Computed values

Formula; System; Functional; Remark; Result
hydroxylated α-cristobalite SiO2(101) (single silanols, 4.9 OH/nm²); reaction O-H* + Si(OMe)4 → O-Si(OMe)3* + MeOH (first ligand exchange), cell area 1.63 nm²; rev-vdW-DF2//r2SCAN+rVV10; not checked against measurements; "reactant adsorption energy (negative if bound) -1.02 eV; E(separated products) − E(separated reactants) -0.64 eV; reaction energy at the best site found, after byproduct desorption and relative to the separated reactants -0.80 eV; reaction energy ΔE from non-interacting reactants to adsorbed products, desorption not included -0.83 eV; energy required to desorb the gaseous product 0.19 eV"
adsorbate-free Ge(100) reconstructed p(2×2) with buckled dimers; reaction AlMe3 → AlMe2* + Me* (dissociative adsorption), 1.28 nm² supercell; rev-vdW-DF2//r2SCAN+rVV10; "not checked against measurements; a more strongly bound state lies off this path"; adsorption energy before reaction (negative if bound) -0.52 eV
hydroxylated α-Al2O3(0001) surface bearing 15.3 bridging OH per nm²; "reaction O-Al(iBu)2* + H2O → O-Al(iBu)(OH)* + isobutane (co-reactant's ligand exchange; following O-H* + Al(iBu)3 → O-Al(iBu)2* + isobutane; the grafted Al is bonded to one O and one OH of the surface), cell area 1.37 nm²"; rev-vdW-DF2//r2SCAN+rVV10; not checked against measurements; "reactant adsorption energy (negative if bound) -0.68 eV; E(separated products) − E(separated reactants) -1.69 eV; reaction energy ΔE from non-interacting reactants to adsorbed products, desorption not included -2.08 eV; energy required to desorb the gaseous product 0.39 eV"
H-Si(110) surface with each top Si atom singly terminated; etch step (*Si)(*SiH)2Si• + CHF3(g) → (*Si)(*SiH)2SiF + CHF2(g) (the dangling bond taking F from CHF3), cell area 1.25 nm²; RPBE//r2SCAN+rVV10; not checked against measurements; "reactant adsorption energy (negative if bound) 0.10 eV; E(separated products) − E(separated reactants) -0.28 eV; adsorbed product complex energy with respect to the isolated reactants -0.20 eV; E_des of the gaseous product -0.08 eV"